{"formula": "AlRh2Nb", "sg": "P4/mmm", "xc": "r2SCAN meta-GGA", "density of states within about 0.2 eV of the Fermi level [states/eV per atom]": 0.513, "mean Fermi velocity [10⁵ m/s]": 6.019}
{"formula": "Cu2SrO2", "sg": "I41/amd", "case": "Rh(Cu), sublattice concentration 1/12", "xc": "HSE06 hybrid DFT", "lattice constant a [Å]": 5.516, "lattice constant c [Å]": 9.781, "mean distance from the doped site to its 2 nearest neighbours [Å]": 2.011, "change in volume per atom [%]": 0.523}
{"formula": "Li7TaO6", "sg": "R3", "case": "Si substituting for Li (site 3 of 3), 3.57% Si", "xc": "DFT (PBEsol)", "remark": "doubtful: two programs disagree under PBEsol", "largest spin moment on one atom [μB]": 0.316}
{"formula": "PdCa6Sb2", "sg": "P-62m", "case": "Sn(Sb), dopant: Sn, 25%", "xc": "DFT (PBEsol)", "density of states within about 0.4 eV of the Fermi level [states/eV per atom]": 0.650}
{"formula": "Hf2InCuO6", "sg": "R3", "case": "neutral V(In), calculated in a cell of 40 atoms", "xc": "RS-DDH", "calculated widest gap near the Fermi level [eV]": 1.867, "calculated gap between filled and empty levels [eV]": 1.165, "net spin moment of the cell [μB]": 3, "largest spin moment on one atom [μB]": 0.747}
{"formula": "(110)-oriented In2CuLa surface", "sg": "Cmcm", "case": "film thickness 8.3 Å", "xc": "r²SCAN+SOC", "work function [eV]": 4.11}
{"formula": "ordered NbMo0.25W0.75B", "sg": "Cm", "xc": "TM", "remark": "doubtful: it includes the strain energy of another functional's geometry", "energy of mixing from NbMoB and NbWB in the Cmcm structure [meV/atom]": -0.820}
{"formula": "LiScI4", "sg": "C2/m", "xc": "DFT-LDA", "calculated band gap [eV]": 1.43}
{"formula": "LaCu2P2", "sg": "P-3m1", "xc": "PET-OMAD-S (machine-learned potential)", "elastic constant C44 [GPa]": 24.17, "Poisson's ratio (Hill average)": 0.347, "longitudinal speed of sound in a polycrystal [km/s]": 4.833, "transverse speed of sound in a polycrystal [km/s]": 2.341, "elastic Debye temperature [K]": 300.9}
{"formula": "SnFrBr3", "sg": "Pm-3m", "case": "Al(Sn), dopant: Al, 25%", "xc": "rev-vdW-DF2", "calculated gap between filled and empty levels [eV]": 0.000}
{"formula": "(100)-oriented β-MoB surface", "case": "film thickness 9.4 Å", "xc": "r²SCAN+SOC", "density of states within about 0.2 eV of the Fermi level [states/eV per atom]": 0.510}
{"formula": "(001)-oriented NiCo2 surface", "sg": "I41/amd", "case": "film thickness 5.2 Å", "xc": "BEEF-vdW", "remark": "doubtful: it includes the strain energy of another functional's geometry", "surface energy [J/m2]": 2.38}
{"formula": "Hg2GePbP4", "sg": "I-4", "xc": "HSE06 hybrid DFT", "energy of formation [eV/atom]": 0.09}
{"formula": "Zn11PdZr", "sg": "P-1", "case": "neutral Pd(Zn) (next to 1 Pd, 9 Zn and 2 Zr), calculated in a cell of 26 atoms", "xc": "r²SCAN+D3(BJ)-ATM", "density of states within about 0.4 eV of the Fermi level [states/eV per atom]": 0.319}
{"formula": "ordered ZrPdSn0.25Ge0.25Si0.5", "sg": "Pm", "xc": "DFT (PBEsol)", "calculated band gap [eV]": 0.64}
{"formula": "(110)-oriented InNiSc2 surface", "sg": "P4/mmm", "case": "film thickness 4.5 Å", "xc": "r2SCAN meta-GGA", "surface energy [J/m2]": 1.14}
{"formula": "(110)-oriented Si surface", "sg": "C2/m", "case": "10.8 Å thick hydrogen-passivated film", "xc": "HSE06 hybrid DFT", "electron affinity [eV]": 3.21}
{"formula": "(001)-oriented NaCl-type PuSb surface", "case": "film thickness 12.3 Å", "xc": "optB86b-vdW", "remark": "doubtful: it includes the strain energy of another functional's geometry", "surface energy [J/m2]": 0.87}
{"formula": "(11-20)-oriented ordered AlP0.5As0.5 surface", "sg": "R-3m", "case": "film thickness 3.6 Å", "xc": "HSE06 hybrid DFT", "calculated smallest direct gap [eV]": 0.921}
{"formula": "La6PSb5", "sg": "C2/m", "xc": "PET-OMat-S (machine-learned potential)", "energy of formation [eV/atom]": -1.30}
{"formula": "(101)-oriented RhMo2V3 surface", "sg": "P4/mmm", "case": "film thickness 5.7 Å", "xc": "r2SCAN meta-GGA", "density of states within about 0.2 eV of the Fermi level [states/eV per atom]": 1.184}
{"formula": "(110)-oriented Al5NiCo4 surface", "sg": "P4/mmm", "case": "film thickness 4.0 Å", "xc": "r2SCAN meta-GGA", "density of states within about 0.2 eV of the Fermi level [states/eV per atom]": 0.920}
{"formula": "InPO4", "sg": "I41/amd", "case": "Sn substituting for In, 1 in 6", "xc": "BEEF-vdW", "remark": "doubtful", "net spin moment of the cell [μB]": 0.109, "largest spin moment on one atom [μB]": 0.056}
{"formula": "(10-10)-oriented InNi3 surface", "sg": "P63/mmc", "case": "film thickness 4.6 Å", "xc": "PBEsol+DMFT", "largest lasting moment of a d shell in the paramagnet [μB]": 0.378, "largest instantaneous moment of a d shell [μB]": 1.023, "mass enhancement of the quasiparticles": 2.252}
{"formula": "GaBiSe3", "sg": "P21/m", "xc": "r2SCAN meta-GGA", "energy of formation [eV/atom]": -0.48}
{"formula": "Rb4OBr2", "sg": "I4/mmm", "case": "(001) surface, 8.5 Å film", "xc": "DFT (PBEsol)", "ionization energy [eV]": 2.48}
{"formula": "Sn2TaZrSe8", "sg": "P2/m", "case": "free-standing 2D crystal, 2-layer-thick film", "xc": "r²SCAN+D3(BJ)", "remark": "doubtful: the cells may differ in a second way, such as a distortion that only some of them made, so their differences needn't come from the stated change", "work function [eV]": 5.57}
{"formula": "(11-20)-oriented SrLi4As2 surface", "sg": "R-3m", "case": "film thickness 10.9 Å", "xc": "r2SCAN meta-GGA", "ionization energy [eV]": 4.00}
{"formula": "(100)-oriented Ni2MgCa2 surface", "sg": "Immm", "case": "film thickness 12.4 Å", "xc": "vdW-DF-cx", "remark": "doubtful: it includes the strain energy of another functional's geometry", "surface energy [J/m2]": 1.08}
{"formula": "Ag9Al2Sn", "sg": "P4/mmm", "case": "Ni substituting for Al, 1 in 4", "xc": "DFT (PBEsol)", "substitution energy [eV]": 1.07}
{"formula": "(110)-oriented AlZnY2 surface", "sg": "P4/mmm", "case": "film thickness 10.0 Å", "xc": "N12", "density of states within about 0.2 eV of the Fermi level [states/eV per atom]": 0.949}
{"formula": "SnAgBa", "sg": "P4/nmm", "xc": "r²SCAN+SOC", "calculated band gap [eV]": 0.00}